The point defect V_Al^× (site 3 of 3) in In4Al3Sb7 (Cm) (pure-element reservoirs, 42-atom supercell) was studied in HSE06 (remark: doubtful: it includes the strain energy of another functional's geometry), where its formation enthalpy equals 3.04 eV.
Within r2SCAN+rVV10, the point defect Zr_Sb^× (9-fold site) in Zr2GaSb3 (P-4m2) (pure-element reservoirs, 24-atom supercell) (remark: doubtful: it includes the strain energy of another functional's geometry) is found to have a formation enthalpy of 2.64 eV.
Within LDA, the point defect Si_C^× in RbLaSiC4N8 (I-4) (pure-element reservoirs, 30-atom supercell) (remark: doubtful: it includes the strain energy of another functional's geometry) is found to have a formation enthalpy of 0.38 eV.
The point defect V_Ni^× (site 2 of 3) in Fe4PtNi3 (P4/mmm) (pure-element reservoirs, 32-atom supercell) was studied in r2SCAN, where its formation enthalpy equals 1.64 eV.
The point defect Ge_Nb^× in ZrNbCGe (P-3m1) (pure-element reservoirs, 32-atom supercell) was studied in r2SCAN, where its formation enthalpy equals 4.68 eV.
Within PET-MAD-S 1.6 (machine-learned potential), the point defect V_Pt^× (next to 4 Au and 8 Pt) in WPt6Au (P4/mmm) (pure-element reservoirs, 32-atom supercell) is found to have a formation enthalpy of 1.32 eV.
The point defect V_As^× (site 3 of 3) in Ca2Cu3NiAs4 (P-4m2) (pure-element reservoirs, 30-atom supercell) was studied in LDA (remark: doubtful: it includes the strain energy of another functional's geometry), where its formation enthalpy equals 3.48 eV.
The point defect V_Fr^× in Fr2AgF6 (Fm-3m) (pure-element reservoirs, 36-atom supercell) was studied in PET-MAD-S 1.6 (machine-learned potential), where its formation enthalpy equals 7.43 eV.
Within PBEsol, a neutral N interstitial in Sc3GeN2 (P63/mmc) (36-atom cell, from the pure elements) is found to have a formation enthalpy of -0.06 eV.
Within WC, the point defect V_Au^× in Zr4AuN3 (P6_3/mmc) (pure-element reservoirs, 48-atom supercell) (remark: doubtful: it includes the strain energy of another functional's geometry) is found to have a formation enthalpy of 2.19 eV.
Within WC, the point defect Ca_i^× in Ca6VO8 (I4/mmm) (pure-element reservoirs, 30-atom supercell) (remark: doubtful: it includes the strain energy of another functional's geometry) is found to have a formation enthalpy of -2.20 eV.
The point defect V_N^× (site 1 of 3) in Al5BN3As3 (P3m1) (pure-element reservoirs, 48-atom supercell) was studied in LDA (remark: doubtful: it includes the strain energy of another functional's geometry), where its formation enthalpy equals 3.76 eV.
Within r2SCAN+rVV10, the point defect V_Se^× in WMo3S6Se2 (Imm2) (pure-element reservoirs, 24-atom supercell) (remark: doubtful: it includes the strain energy of another functional's geometry) is found to have a formation enthalpy of 3.02 eV.
The point defect V_Al^× in InAl2NP2 (Imm2) (pure-element reservoirs, 30-atom supercell) was studied in PBEsol, where its formation enthalpy equals 5.55 eV.
The point defect V_Zr^× (site 1 of 2) in Hf3Zr2S9Se (P3m1) (pure-element reservoirs, 45-atom supercell) was studied in HSE06+D3(BJ) (remark: doubtful: it includes the strain energy of another functional's geometry), where its formation enthalpy equals 7.79 eV.
A neutral Te vacancy (site 1 of 5) in Cd4ZnTe5 (Cm) (30-atom cell, from the pure elements) was studied in HSE06 (remark: doubtful: it includes the strain energy of another functional's geometry), where its formation enthalpy equals 2.85 eV.
A neutral Mn-on-Rh antisite in TaMnIrRh (I-4m2) (32-atom cell, from the pure elements) was studied in PBEsol, where its formation enthalpy equals 1.10 eV.
The point defect V_In^× (site 2 of 2) in Li2In2SiS6 (Cc) (pure-element reservoirs, 44-atom supercell) was studied in LDA (remark: doubtful: it includes the strain energy of another functional's geometry), where its formation enthalpy equals 4.28 eV.
The point defect V_Pb^× in rock-salt lead telluride (Fm-3m) (Te-rich environment, 32 atoms per supercell) was studied in r2SCAN (remark: doubtful), where its formation enthalpy equals 1.38 eV.
Within HSE06, a neutral Ga-on-La antisite in La2Ni4InGa3 (P-4m2) (30-atom cell, from the pure elements) (remark: doubtful: it includes the strain energy of another functional's geometry) is found to have a formation enthalpy of 2.90 eV.
The point defect Sc_Sb^× in Sc3C2Sb (P6_3/mmc) (pure-element reservoirs, 36-atom supercell) was studied in r2SCAN, where its formation enthalpy equals 0.94 eV.
Within PBEsol, the point defect V_O^× (site 2 of 6) in MgZn2O3 (Pm) (pure-element reservoirs, 24-atom supercell) is found to have a formation enthalpy of 4.26 eV.
Within r2SCAN, the point defect Sb_i^× in In4PSb3 (R3m) (pure-element reservoirs, 32-atom supercell) (remark: doubtful: a label or description may not fit the structure that was computed) is found to have a formation enthalpy of 2.28 eV.
The point defect V_Pt^× (site 3 of 3) in La2Pt4ZnGa3 (P-4m2) (pure-element reservoirs, 30-atom supercell) was studied in HSE06 (remark: doubtful: it includes the strain energy of another functional's geometry), where its formation enthalpy equals 2.38 eV.
The point defect H_i^× in MgAg14Al (Amm2) (pure-element reservoirs, 32-atom supercell) was studied in AM05 (remark: doubtful: it includes the strain energy of another functional's geometry), where its formation enthalpy equals 0.40 eV.
Within r2SCAN+D3(BJ)-ATM, the point defect V_Se^× (site 3 of 9) in Hf5SSe9 (P3m1) (pure-element reservoirs, 45-atom supercell) is found to have a formation enthalpy of 4.11 eV.
Within PBEsol, the point defect V_Ga^× (4-fold site) in Ga2NAs (R3m) (pure-element reservoirs, 28-atom supercell) is found to have a formation enthalpy of 0.48 eV.
The point defect V_Rb^× in Rb2PdSSe (Imm2) (pure-element reservoirs, 35-atom supercell) was studied in r2SCAN+D3(BJ), where its formation enthalpy equals 2.82 eV.
The point defect V_Se^× (next to 3 Ba and 3 La) in BaLa2Se3 (P-3m1) (pure-element reservoirs, 24-atom supercell) was studied in r2SCAN+D4, where its formation enthalpy equals 5.19 eV.
Within MACE-MPA-0 (machine-learned potential), the point defect V_Co^× (site 1 of 5) in IrCo14Ni (P4/mmm) (pure-element reservoirs, 32-atom supercell) is found to have a formation enthalpy of 1.89 eV.
Within r2SCAN, the point defect V_S^× (next to 3 Cd and 1 Zn) in Cd3ZnS3Se (Amm2) (pure-element reservoirs, 32-atom supercell) is found to have a formation enthalpy of 2.46 eV.
A neutral La vacancy in La6YSe8 (I4/mmm) (30-atom cell, from the pure elements) was studied in vdW-DF (remark: doubtful: it includes the strain energy of another functional's geometry), where its formation enthalpy equals 1.62 eV.